Computed values

At the DFT-PBEsol level, the (001) facet of FeSi-type ReSi (7.1 Å thick) shows a work function Φ of 4.67 eV.
At the DFT-PBEsol level, a (100) film of Ca3Hg2 (~8 Å thick, outermost Hg replaced by Tl) shows a work function Φ of 3.16 eV.
At the DFT-PBE level, the (11-20) facet of hexagonal PdAu (P-6m2) (5.6 Å thick) shows a work function Φ of 5.19 eV.
At the DFT-PBEsol level, the (110) surface of quaternary Heusler VFeCoAl (F-43m) (6.0 Å film) shows a work function Φ of 4.80 eV.
At the DFT-PBE level, the (10-10) facet of trigonal ordered Ta0.5Nb0.5C (P-3m1) (8.1 Å thick) shows a work function Φ of 4.72 eV.
According to DFT (r2SCAN), the (010) surface of TiNbCN (C2/m) (7.7 Å film) has a work function Φ of 3.45 eV.
According to DFT-PBEsol, the (110) facet of tetragonal LaIrP (I41md) (7.3 Å thick) has a work function Φ of 3.50 eV.
At the DFT-PBEsol level, the (001) facet of monoclinic Ag2Te (11.4 Å thick) shows a work function Φ of 4.19 eV.
At the DFT (LDA) level, the (001) facet of monoclinic AlCu (C2/m) (21.6 Å thick) shows a work function Φ of 4.71 eV.
According to rev-vdW-DF2, the (101) surface of CuO (P42/mmc) (10.1 Å film) has a work function Φ of 5.71 eV. Experimentally, CuO (C2/c) has a work function of 5.34 eV (photoemission).
According to DFT-PBE, the (010) facet of orthorhombic ordered PtGe0.5Si0.5 (Pmc21) (6.1 Å thick) has a work function Φ of 4.75 eV.
At the DFT-PBE level, the (010) facet of orthorhombic ordered Hf0.5Ti1.5N (Amm2) (3.5 Å thick) shows a work function Φ of 3.54 eV.
According to DFT-PBE, the (111) facet of fcc Co (18.3 Å thick) has a work function Φ of 4.99 eV. Experimentally, Co (fcc, Fm-3m) has a work function of 5 eV.
At the DFT-PBE level, the (11-20) surface of MoRu (P-6m2) (5.5 Å film) shows a work function Φ of 4.44 eV.
According to MS2, the (0001) facet of hcp Cu (P63/mmc) (10.3 Å thick) has a work function Φ of 4.92 eV. In the lab, Cu (Fm-3m) shows a work function of 4.7 eV (photoelectric).
At the DFT-PBEsol level, the (010) surface of FePdNi (Imm2) (7.0 Å film) shows a work function Φ of 4.65 eV.
According to DFT (r2SCAN), the (010) facet of monoclinic CaBAs (C2/m) (3.6 Å thick) has a work function Φ of 4.77 eV.
According to DFT-PBE, a (111) film of Be2B (~11 Å thick, outermost Be replaced by Sc) has a work function Φ of 3.80 eV.
According to optB86b-vdW, the (0001) facet of hexagonal Zr3Al (P63/mmc) (10.0 Å thick) has a work function Φ of 4.18 eV.
At the DFT-PBEsol level, the (010) surface of HfZrMo2C4 (C2/m) (7.9 Å film) shows a work function Φ of 3.73 eV.
According to DFT-PBEsol, a (110) film of NiAl (~14 Å thick, outermost Al replaced by Mg) has a work function Φ of 4.08 eV.
At the PBE+D3(BJ) level, a sheet of Ni3TeP3Cl3 (R3) (2 layers) (remark: doubtful) shows a work function Φ of 4.12 eV.
At the DFT-PBE level, the (110) facet of B2 ScAg (Pm-3m) (9.7 Å thick) shows a work function Φ of 3.60 eV.
According to DFT (r2SCAN), the (110) surface of TiTaNb2C4 (P4mm) (11.1 Å film) has a work function Φ of 3.62 eV.
At the DFT-PBE level, the (110) facet of cubic MnPtSb (F-43m) (8.8 Å thick) shows a work function Φ of 4.50 eV.
According to optB88-vdW, the (010) facet of orthorhombic ordered Hf0.8Zr0.2N (Immm) (4.5 Å thick) has a work function Φ of 3.08 eV.
According to DFT (LDA), the (101) facet of C16 Al2Cu (5.6 Å thick) has a work function Φ of 4.61 eV.
According to DFT-PBEsol, the (11-20) surface of TaNbCN (R3m) (7.8 Å film) has a work function Φ of 3.96 eV.
According to DFT (r2SCAN), the (110) facet of orthorhombic ordered W0.5Mo0.5N (Pmm2) (7.0 Å thick) has a work function Φ of 3.79 eV.
At the DFT (LDA) level, the (10-10) surface of NiAs-type CrSb (P63/mmc) (13.7 Å film) shows a work function Φ of 4.97 eV.
At the revPBE level, the (100) facet of D0a Cu3Al (8.5 Å thick) shows a work function Φ of 4.64 eV.
According to DFT-PBEsol, the (100) facet of monoclinic HfTi5N6 (C2/m) (13.6 Å thick) has a work function Φ of 3.23 eV.